Simulation summary

crystal  symmetry  theory  remark  absorption threshold for vertical transitions at α = 1 μm⁻¹ [eV]  computed E_onset − Eg [eV]  absorption threshold for vertical transitions at α = 10 μm⁻¹ [eV]  α_direct at λ = 589 nm [per μm]  η_max of an ideal 0.5 μm thick solar cell (direct transitions only) [%]
C₆H₄BO₂Cl  C2/c  r²SCAN+rVV10 shifted to the HSE06 gap  -  4.73  0.22  4.94  0.00  0.0
AuSc₃O₆  P1̄  r²SCAN shifted to the HSE06 gap  -  3.66  0.17  4.25  0.00  0.6
Co₃Se₄O₁₀Cl₂  C2/m  r²SCAN+U shifted to the HSE06 gap  -  4.43  0.19  4.96  0.00  0.0
RbCrBr₃  P1̄  r²SCAN+U+rVV10 shifted to the HSE06 gap  -  2.89  0.08  4.90  0.00  3.4
(NH4)2Fe(C2O4)Cl3·2H2O  P21/m  r²SCAN+U+rVV10 shifted to the HSE06 gap  -  3.68  0.15  3.83  0.00  0.7
RbFe(SO₄)₂  P3̄  r²SCAN+U shifted to the HSE06 gap  -  3.84  0.11  3.91  0.00  0.2
K₂U₂MoO₁₀  P2₁/c  r²SCAN shifted to the HSE06 gap + spin-orbit coupling  -  3.27  0.05  3.92  0.00  2.0
Rb₂Mg₃Cl₈  C2/m  r²SCAN+rVV10 shifted to the HSE06 gap  -  6.40  0.15  7.60  0.00  0.0
Cs₃Ce₂AcS₆  C2/m  r²SCAN+rVV10 shifted to the HSE06 gap  -  3.21  0.19  5.27  0.00  2.5
Li₂AgBrCl₂  Cmc2₁  r²SCAN shifted to the HSE06 gap  -  4.71  0.30  5.46  0.00  0.0
Cs2ZnI4  Pnma  r²SCAN+rVV10 shifted to the HSE06 gap  -  4.40  0.04  4.75  0.00  0.0
Rb2SbO(OH)5  P-1  r²SCAN shifted to the HSE06 gap  -  5.13  0.16  6.31  0.00  0.0
CdF₄  C2/m  r²SCAN+rVV10 shifted to the HSE06 gap  -  5.33  0.15  5.44  0.00  0.0
hafnium silicate  I4₁/amd  r²SCAN shifted to the HSE06 gap  -  7.63  0.39  7.65  0.00  0.0
CaYP₇O₂₀  C2/c  r²SCAN shifted to the HSE06 gap  -  8.24  0.83  8.71  0.00  0.0
Cs2CuF5  P4/mmm  r²SCAN shifted to the HSE06 gap  -  4.03  0.57  4.13  0.00  0.0
SrP2O6  P21  r²SCAN shifted to the HSE06 gap  -  8.20  0.54  9.48  0.00  0.0
C28H28Br2N4O10Zn  P-1  r²SCAN+rVV10 shifted to the HSE06 gap  -  3.95  0.51  4.19  0.00  0.5
Rb6H4S  Cmcm  r²SCAN+rVV10 shifted to the HSE06 gap  -  3.47  0.06  3.98  0.00  1.1
S12A7  I4̄  r²SCAN shifted to the HSE06 gap  -  5.22  2.39  5.97  0.00  2.4
MgV2(PO4)2(OH)2  P-1  r²SCAN+U shifted to the HSE06 gap  -  3.29  0.05  5.32  0.00  1.0
Rb₂PuCl₅  Pnma  r²SCAN+rVV10 shifted to the HSE06 gap  -  3.55  0.07  6.13  0.00  0.9
niobium oxynitride  C2/m  r²SCAN shifted to the HSE06 gap  -  2.97  0.13  3.32  0.00  4.7
NaBaCe₂(CO₃)₄F  P6₃/mmc  r²SCAN+U shifted to the HSE06 gap  -  6.43  1.89  7.87  0.00  0.0
NaLi₂AsBr₆  R3  r²SCAN+rVV10 shifted to the HSE06 gap  -  3.91  0.02  3.94  0.00  0.1
diaboleite (Pb₂Cu(OH)₄Cl₂)  -  r²SCAN+rVV10 shifted to the HSE06 gap  -  4.26  0.44  4.29  0.00  0.0
K3Y2AcO6  C2/m  r²SCAN shifted to the HSE06 gap  -  5.28  0.30  5.77  0.00  0.0
C₁₄H₁₂CoF₂O₆  P2₁/c  r²SCAN+rVV10 shifted to the HSE06 gap  -  4.88  0.63  5.96  0.00  0.0
ErCo(CN)6  P63/mmc  r²SCAN shifted to the HSE06 gap  4f levels left out  6.45  0.32  6.66  0.00  0.0
C₁₄H₁₅Br₂NO  P1̄  r²SCAN+rVV10 shifted to the HSE06 gap  -  4.93  0.15  5.15  0.00  0.0
CsYCdS3  Cmcm  r²SCAN+rVV10 shifted to the HSE06 gap  -  3.86  0.09  4.25  0.00  0.1
SrMnTi(PO₄)₃  Cc  r²SCAN+U shifted to the HSE06 gap  -  2.91  0.14  3.36  0.00  5.4